A 2D form of CoI2 (cobalt diiodide) (P-3m1) (1 layer) was studied in rev-vdW-DF2, where its avg. NN distance r_NN equals 2.648 Å, its distance between the outermost atomic planes equals 2.917 Å and its cell length a equals 3.827 Å. A 2D form of Ga3In3Se4Te2 (Cm) (2 layers) was studied in PBE+D3(BJ), where its avg. NN distance r_NN equals 2.560 Å, its distance between the outermost atomic planes equals 13.88 Å and its average spacing between adjacent layers equals 8.338 Å. The (010) surface of PdCoAs (Pnma) (3.7 Å film) was studied in GGA-PBE, where its avg. NN distance r_NN equals 2.380 Å, its z_max − z_min of the slab's atomic positions equals 2.067 Å and its closest atom–atom distance equals 2.307 Å. Within GGA-PBEsol, the (010) surface of HfTiSi2 (Pmc21) (5.1 Å film) is found to have an avg. NN distance r_NN of 2.499 Å, a z_max − z_min of the slab's atomic positions of 4.252 Å and a closest atom–atom distance of 2.380 Å. The (001) surface of Bi2Ca (Cmcm) (6.8 Å film) was studied in GGA-PBEsol, where its avg. NN distance r_NN equals 3.240 Å, its z_max − z_min of the slab's atomic positions equals 4.745 Å and its closest atom–atom distance equals 3.096 Å. The (001) surface of RuTiGe (P4/nmm) (18.2 Å film) was studied in GGA-PBEsol, where its avg. NN distance r_NN equals 2.581 Å, its z_max − z_min of the slab's atomic positions equals 15.50 Å and its closest atom–atom distance equals 2.549 Å. The (11-20) surface of Ga2NP (P3m1) (3.5 Å film) was studied in GGA-PBEsol, where its avg. NN distance r_NN equals 1.941 Å, its z_max − z_min of the slab's atomic positions equals 2.730 Å and its closest atom–atom distance equals 1.824 Å. Within PBE+D3(BJ), a sheet of rhombohedral Sb2Se3 (R-3m) (3 layers) is found to have an avg. NN distance r_NN of 2.830 Å, a distance between the outermost atomic planes of 25.63 Å and an average spacing between adjacent layers of 9.387 Å.